1. Cl3IPdRb2 [Amm2, no. 38], neutral Rb monovacancy, 28 atoms/cell: r²SCAN net magnetic moment of the simulation cell (spin only) 1 Bohr magnetons, highest spin magnetic moment among all atomic sites 0.224 Bohr magnetons
2. GeO5SrZr [C2/c, no. 15], Bi dopant on a Zr site, 1-in-4 replacement: PBEsol net magnetic moment of the simulation cell (spin only) 1 Bohr magnetons, highest spin magnetic moment among all atomic sites 0.187 Bohr magnetons